Calculated properties

- Ti₄AlBi₂ (#140): r2SCAN Bader partial charge averaged over Ti sites 0.97 e, Bader partial charge averaged over Al sites -1.32 e, Bader partial charge averaged over Bi sites -1.28 e
- CsOCN (Ima2): r2SCAN Bader partial charge averaged over Cs sites 0.90 e, Bader partial charge averaged over C sites 1.92 e, Bader partial charge averaged over O sites -1.32 e, Bader partial charge averaged over N sites -1.50 e